| Formula | Space group | Theory | 400–700 nm absorption cross section per volume of a sphere in water in the small-particle limit [μm²/μm³] | 700–1350 nm absorption cross section per volume of a sphere in water in the small-particle limit [μm²/μm³] |
|---|---|---|---|---|
| La6AsTe3S2 | C2/m | r²SCAN+rVV10 | 14 | 21 |
| ScZr2Co3 | P4/mmm | DFT-r2SCAN | 10 | 7.4 |
| intermetallic Sc5Mg2RhPt2 | P4/mbm, #127 | DFT-r2SCAN | 20 | 5.9 |
| intermetallic ScMgPt2 | Fm-3m, #225 | DFT-r2SCAN | 36 | 2.0 |